First-principles data

Q: What does r2SCAN+rVV10 give for delafossite LaCuO2 (R-3m)?
A: The density is 5.43 g/cc, the energy relative to competing phases is 56 meV/atom and the crystal binding energy relative to isolated atoms is 6.02 eV/atom.

Q: What does DFT (r2SCAN) give for a (010)-oriented Na₂ZnF₄ surface (Pbam)?
A: The surface energy per unit area is 0.63 J m-2.